{"compound": "lithium barium phosphate", "space_group": "P63", "method": "r2SCAN", "G-modulus [GPa]": 36, "elastic modulus (E) [GPa]": 93}
{"compound": "AlGaTi", "space_group": "I41/amd", "method": "r2SCAN", "G-modulus [GPa]": 83, "elastic modulus (E) [GPa]": 202}
{"compound": "Sn3Se4", "space_group": "R-3m", "method": "r2SCAN+rVV10", "G-modulus [GPa]": 14, "elastic modulus (E) [GPa]": 37}
{"compound": "GaV2N MAX phase", "system": "NM calculation", "method": "r2SCAN", "G-modulus [GPa]": 107, "elastic modulus (E) [GPa]": 269}